First-principles data

orthorhombic BeZnTe2(010) surface in Pna2_1, #33, thickness t = 12.4 Å by HLE17 → conduction band minimum below the vacuum level 3.8 eV
tetragonal Ag2In2Sn(100) surface in P4/mbm, #127, thickness t = 8.2 Å by DFT (PBEsol) → electron work function 4.3 eV
YScIn2N4 in I-4m2, (100) surface, 11.8 Å film by N12-SX → calculated smallest direct gap 2.173 eV
monoclinic In2Al2PSb3 in Pm, #6, neutral point defect Va_In (next to 1 P and 3 Sb), 32-atom supercell by hybrid DFT (HSE06) → calculated energy separation between the highest filled and lowest empty states 0.000 eV
tetragonal CuBS2 in I-42d, #122, point defect Se_S, substituted fraction x = 1/16 by DFT-LDA (remark: doubtful: it includes the strain energy of another functional's geometry) → energy of substitution 1.0 eV
rhombohedral VCoSi(11-20) surface in R-3m, #166, thickness t = 5.6 Å by r2SCAN+rVV10 → highest spin magnetic moment among all atomic sites 2.058 Bohr magnetons
Pd2AuCu3 in P4/mmm, (110) surface, 8.6 Å film by SOGGA (remark: doubtful: it includes the strain energy of another functional's geometry) → specific surface energy 1.7 J/m2
monoclinic InGa3Al8As12 in Cm, #8 by SCAN (remark: doubtful: it includes the strain energy of another functional's geometry) → ΔHf -0.5 eV/atom
tetragonal YRu4P2(001) surface in P4_2/mnm, #136, thickness t = 5.6 Å by PET-MAD-S 1.6 (machine-learned potential) → specific surface energy 2.4 J/m2
6R-TaSe2 in R3m, #160, point defect Cd_Ta (site 1 of 2), substituted fraction x = 1/8 by rVV10 (remark: doubtful: the cell isn't fully relaxed) → electronic DOS in a window of about ±0.4 eV centered on the Fermi energy 0.536 states/eV per atom
Cu2CdSnTe4 in I-42m, Ag substituting for Cu, 1 in 8 by hybrid DFT (HSE06) (remark: doubtful: it includes the strain energy of another functional's geometry) → energy of substitution 0.1 eV
monoclinic SbS2 in C2/m, #12 by HSE06+D3 → calculated band gap 1.5 eV
tetragonal Ba2SrMnSO5 in I4mm, #107 by hybrid DFT (HSE06) → calculated band gap 0.0 eV
NaCl-type DySe by DFT (r2SCAN) → electronic DOS in a window of about ±0.2 eV centered on the Fermi energy 3.212 states/eV per atom, mean Fermi speed 0.648 10⁵ m/s, near-EF spin polarization -91.56 %, highest spin magnetic moment among all atomic sites 4.292 Bohr magnetons
rhombohedral YRh2PdGa4 in R-3m, #166, neutral point defect Va_Ga (10-fold site), 32-atom host supercell, chemical potentials taken from the elemental phases by DFT (r2SCAN) (remark: doubtful) → ΔEf 1.3 eV
cubic Mn4GeS8(001) surface in F-43m, #216, thickness t = 4.6 Å by DFT (PBEsol) → electron work function 5.1 eV
monoclinic Sc5SnTe5(100) surface in C2/m, #12, thickness t = 18.4 Å by SOGGA → electron work function 3.9 eV
monoclinic MoAs2(010) surface in C2/m, #12, thickness t = 6.6 Å by hybrid DFT (HSE06) → calculated band gap 0.0 eV; vs measured: bulk MoAs2 (C2/m): band gap = 0 eV (a metal, no gap)
orthorhombic LiSc2NbN4 in Fmm2, #42, neutral point defect Sc_Li, 32-atom host supercell, chemical potentials taken from the elemental phases by PET-OMat-S (machine-learned potential) → ΔEf -2.5 eV
orthorhombic Ga3AlP2As2 in Amm2, #38, point defect Si_As, substituted fraction x = 1/8 by DFT (PBEsol) → energy of substitution 1.6 eV
tetragonal GaSiTe4 in I-4, #82, point defect Zn_Ga, substituted fraction x = 1/8 by DFT (r2SCAN) → electronic DOS in a window of about ±0.4 eV centered on the Fermi energy 0.610 states/eV per atom
cubic Ca3MgN in Pm-3m, #221, point defect P_N, substituted fraction x = 1/7 by DFT (r2SCAN) → electronic DOS in a window of about ±0.4 eV centered on the Fermi energy 0.624 states/eV per atom
monoclinic Hf2Te3Se3 in Pm, #6 by HSE06+D3(BJ) → cell volume per atom 25 A^3/atom
orthorhombic La2Zn3Ga4Sn in C222, #21, point defect Al_Ga (site 2 of 3), substituted fraction x = 1/12 by DFT (PBEsol) → energy of substitution 0.2 eV